{"compound": "orthorhombic BaPt₂Ga₃", "space_group": "Cmcm, orthorhombic", "method": "r²SCAN", "density [g/cm³]": 10.21, "energy above competing phases [meV/atom]": 34, "cohesive energy [eV/atom]": 4.44, "states at Fermi level [per eV per atom]": 0.37}
{"compound": "MgCd3Se4", "space_group": "Pmn21", "method": "r²SCAN+rVV10", "density [g/cm³]": 5.06, "energy above competing phases [meV/atom]": 6, "cohesive energy [eV/atom]": 2.98}
{"compound": "orthorhombic Na₂Pd₃P₃", "space_group": "Immm, orthorhombic", "method": "r²SCAN", "density [g/cm³]": 5.50, "energy above competing phases [meV/atom]": 29, "cohesive energy [eV/atom]": 3.63, "states at Fermi level [per eV per atom]": 0.55}
{"compound": "cubic LiPt₇", "space_group": "Fm3̄m, cubic", "method": "r²SCAN", "density [g/cm³]": 19.25, "energy above competing phases [meV/atom]": -37, "cohesive energy [eV/atom]": 5.44, "states at Fermi level [per eV per atom]": 1.09}